{"compound": "TaRb2SBr5", "space_group": "I4mm", "method": "r2SCAN", "remark": "doubtful", "average electron effective mass [m_e]": 1.34}
{"compound": "ordered Ga2SeTe1.5S0.5", "space_group": "P1", "method": "BEEF-vdW", "average electron effective mass [m_e]": 0.16}
{"compound": "ordered Mg0.5Cd0.5SiS3", "space_group": "R3", "method": "r2SCAN", "average electron effective mass [m_e]": 0.52}
{"compound": "ScAgSe2", "space_group": "I-42d", "method": "PBEsol", "average electron effective mass [m_e]": 0.95}
{"compound": "TaKP2", "space_group": "I-42d", "method": "PBEsol", "average electron effective mass [m_e]": 0.68}
{"compound": "AgFr2AsCl6", "space_group": "Fm-3m", "method": "r2SCAN+rVV10", "average electron effective mass [m_e]": 0.35}
{"compound": "ordered In0.5Ga0.5AsO4", "space_group": "Immm", "method": "PBEsol", "average electron effective mass [m_e]": 0.18}
{"compound": "ZnCu2Cl4", "space_group": "P-42m", "method": "AM05", "average electron effective mass [m_e]": 0.34}
{"compound": "Li2CsTeBr", "space_group": "I4mm", "method": "LDA", "remark": "doubtful", "average electron effective mass [m_e]": 0.34}
{"compound": "NaF3", "space_group": "R-3m", "method": "PBEsol", "average electron effective mass [m_e]": 2.78}
{"compound": "BeZn2HgTe4", "space_group": "P-42m", "method": "TM", "remark": "doubtful", "average electron effective mass [m_e]": 0.16}
{"compound": "AuAlSSe", "space_group": "I212121", "method": "r2SCAN", "average electron effective mass [m_e]": 0.21}
{"compound": "YInSSe", "space_group": "R3m", "method": "PBEsol", "average electron effective mass [m_e]": 0.54}
{"compound": "Pb7S2Se2Te3", "space_group": "C2/m", "method": "HSE06", "remark": "doubtful", "average electron effective mass [m_e]": 0.15}
{"compound": "AlKSe2O8", "space_group": "C2/m", "method": "PBEsol", "average electron effective mass [m_e]": 0.61}
{"compound": "HgBeGe2P4", "space_group": "I-4", "method": "PBEsol", "remark": "doubtful", "average electron effective mass [m_e]": 0.27}
{"compound": "K2PbHgCl6", "space_group": "R3", "method": "r2SCAN", "average electron effective mass [m_e]": 0.49}
{"compound": "Sr2Y3ScO8", "space_group": "Pmn21", "method": "r2SCAN", "average electron effective mass [m_e]": 0.82}
{"compound": "AlInBeS4", "space_group": "I-4", "method": "HSE06", "average electron effective mass [m_e]": 0.28}
{"compound": "YAg5Ba2Se5S", "space_group": "Cm", "method": "HSE06", "average electron effective mass [m_e]": 0.51}
{"compound": "Cs2N3Br", "space_group": "P4/mbm", "method": "PBEsol", "average electron effective mass [m_e]": 0.69}
{"compound": "indium orthoarsenate (InAsO4)", "space_group": "I4_1/amd", "method": "LDA", "average electron effective mass [m_e]": 0.23}
{"compound": "IrNbSi", "space_group": "F-43m", "method": "optB88-vdW", "average electron effective mass [m_e]": 0.20}
{"compound": "InSiS3", "space_group": "P-31m", "method": "rVV10", "average electron effective mass [m_e]": 0.18}
{"compound": "Al5As2Bi3", "space_group": "R3m", "method": "HSE06", "average electron effective mass [m_e]": 0.05}
{"compound": "Al2Ga3BP6", "space_group": "P3m1", "method": "HISS", "average electron effective mass [m_e]": 0.24}
{"compound": "AsSe3S2F", "space_group": "P1", "method": "r2SCAN+D3(BJ)", "remark": "doubtful", "average electron effective mass [m_e]": 0.86}
{"compound": "Cd2MgBeTe2Se2", "space_group": "Cmm2", "method": "PBEsol", "average electron effective mass [m_e]": 0.13}
{"compound": "In7P6As", "space_group": "R3m", "method": "r2SCAN", "average electron effective mass [m_e]": 0.06}
{"compound": "BeLiP", "space_group": "P4/nmm", "method": "mBJ", "average electron effective mass [m_e]": 0.35}
{"compound": "ordered K0.5Na0.5MgSn2O5F", "space_group": "C2/m", "method": "HSE06", "average electron effective mass [m_e]": 0.44}
{"compound": "ScLaO2Te", "space_group": "I4mm", "method": "LDA", "average electron effective mass [m_e]": 1.42}